BaZnMn₂F₈ (P2/m) was studied in r2SCAN+U, where its largest spin moment within a sphere equals 4.22 μB.

Within r2SCAN, Ba₃MgRe₂O₉ (P3̄m1) is found to have a largest spin moment within a sphere of 0.69 μB.

La₃YCu₂O₈ (P4mm) was studied in r2SCAN+U, where its largest spin moment within a sphere equals 0.57 μB.

La2MgMnC (P4/mmm) was studied in r2SCAN, where its largest spin moment within a sphere equals 2.92 μB.

Rh₂CrIn (I4/mmm) was studied in r2SCAN, where its largest spin moment within a sphere equals 3.06 μB.

Sr₃NiOs₂O₉ (P3̄m1) was studied in r2SCAN+U, where its largest spin moment within a sphere equals 1.73 μB.

Within r2SCAN+U, Li₄AlCr₃O₈ (P2/m) is found to have a largest spin moment within a sphere of 2.41 μB.

Within r2SCAN, Li₃CeAs₂ (P3̄m1) is found to have a largest spin moment within a sphere of 1.02 μB.

VFeB (Pmma) was studied in r2SCAN, where its largest spin moment within a sphere equals 1.60 μB and its best other order less best altermagnet equals -8.4 meV per magnetic atom.

ScTi₅Zn₆ (C2/m) was studied in r2SCAN, where its largest spin moment within a sphere equals 0.84 μB.

Within r2SCAN, LaMn2SiC (Cmcm) is found to have a largest spin moment within a sphere of 2.59 μB and a best other order less best altermagnet of -103 meV per magnetic atom.

Within r2SCAN, Sc2CrAlC (P4/mmm) is found to have a largest spin moment within a sphere of 2.19 μB.